[r2SCAN+rVV10] polar orthorhombic (Pca21) Hf0.5Zr0.5O2 with Mg on 9.38% of the cation sites and compensating vacancies on 4.69% of the O sites, stress-free, one quasi-random Zr15Hf14Mg3O61 cell (remark: not checked against measurements): Hill bulk modulus = 195 GPa, Hill shear modulus = 86 GPa
[HSE06 hybrid DFT] orthorhombic Pca2_1 Hf0.5Zr0.5O2 with Y and Ti on 12.5% and 6.25% of the cation sites and compensating V_O on 3.12% of the O sites, stress-free, Hf13Zr13Y4Ti2O62 SQS supercell, one configuration (remark: not checked against measurements; the polar phase is strongly distorted): Hill bulk modulus = 207 GPa, Hill shear modulus = 92 GPa
[r2SCAN meta-GGA] polar o-ZrO2 with 6.25% of the cations replaced by Te, stress-free, Zr30Te2O64 SQS supercell, one configuration (remark: not checked against measurements): Hill bulk modulus = 195 GPa, Hill shear modulus = 101 GPa
[r2SCAN+rVV10] Hf0.5Zr0.5O2:Fe (Pca2₁, 12.5% cation-site substitution, 3.12% of O sites vacant for charge balance), stress-free, Hf14Zr14Fe4O62 SQS supercell, one configuration (remark: not checked against measurements): Hill bulk modulus = 184 GPa, Hill shear modulus = 87 GPa
[HSE06 hybrid DFT] polar o-HfO2 co-doped on the cation sublattice with Y (3.12%) and Ta (3.12%), stress-free, Hf30YTaO64 SQS supercell, one configuration (remark: not checked against measurements): Hill bulk modulus = 216 GPa, Hill shear modulus = 117 GPa
[DFT (PBEsol)] Hf0.5Zr0.5O2:Gd (Pca2₁, 6.25% cation-site substitution, 1.56% of O sites vacant for charge balance), stress-free, Hf15Zr15Gd2O63 SQS supercell, one configuration (remark: not checked against measurements): Hill bulk modulus = 206 GPa, Hill shear modulus = 99 GPa
[r2SCAN+rVV10] 6.25 cat.% Y-doped tetragonal ZrO2 (P42/nmc) with 1.56% compensating plus 1.56% uncompensated vacancies on the O sites, stress-free, Zr30Y2O62 SQS supercell, one configuration (remark: not checked against measurements): Hill bulk modulus = 192 GPa, Hill shear modulus = 74 GPa
[r2SCAN+rVV10] In/Nb co-substituted ZrO2 (monoclinic, P21/c) with cation fractions of 3.12% and 3.12%, respectively, stress-free, Zr30InNbO64 SQS supercell, one configuration (remark: not checked against measurements): Hill bulk modulus = 166 GPa, Hill shear modulus = 92 GPa
[DFT (PBEsol)] polar orthorhombic (Pca21) ZrO2 with Ba on 9.38% of the cation sites and compensating vacancies on 4.69% of the O sites, stress-free, one quasi-random Zr29Ba3O61 cell (remark: not checked against measurements; the polar phase is strongly distorted): Hill bulk modulus = 165 GPa, Hill shear modulus = 67 GPa
[DFT (PBEsol)] HfO2:Sm (Pca2₁, 12.5% cation-site substitution, 3.12% of O sites vacant for charge balance), stress-free, Hf28Sm4O62 SQS supercell, one configuration (remark: not checked against measurements): Hill bulk modulus = 198 GPa, Hill shear modulus = 85 GPa
[r2SCAN+rVV10] Ba-doped, O-deficient tetragonal HfO2 (P42/nmc) with Ba on 9.38% of cation sites and compensating vacancies on 4.69% of O sites, stress-free, Hf29Ba3O61 SQS supercell, one configuration (remark: not checked against measurements; the tetragonal cell is distorted, and is tetragonal only on average): Hill bulk modulus = 175 GPa, Hill shear modulus = 60 GPa
[DFT-LDA] Nb-substituted orthorhombic Pca2_1 Hf0.5Zr0.5O2 (Nb on 12.5% of cation sites) compensated by vacancies on 3.12% of cation sites, stress-free, Zr14Hf13Nb4O64 SQS supercell, one configuration (remark: not checked against measurements): Hill bulk modulus = 210 GPa, Hill shear modulus = 106 GPa